Calculations on a Zn atom (neighbours O at 1.94, 2.00, 2.03 and 2.09 Å; H at 1.72 Å; nearest metal Zn at 2.85 Å; 1.72 Å from the defect) at interstitial H (charge 0; as H on metal; nearest metals Zn at 1.7 Å, In at 2.1 Å, In at 2.7 Å, In at 3.1 Å and Ga at 3.3 Å) in InGaZnO4 in the amorphous state with LAK on r²SCAN geometries (remark: a learned potential made the glass; the structure isn't a minimum in HSE06; the isotropic part lacks core polarization; this form is never the stable one in HSE06) yield an isotropic HFCC of ⁶⁷Zn of -33.9 MHz, a principal value of A(⁶⁷Zn) with the smallest magnitude of -19.2 MHz, a ⁶⁷Zn hyperfine coupling Ayy (intermediate-magnitude principal value) of -32.2 MHz and a ⁶⁷Zn hyperfine coupling Azz (largest-magnitude principal value) of -50.2 MHz.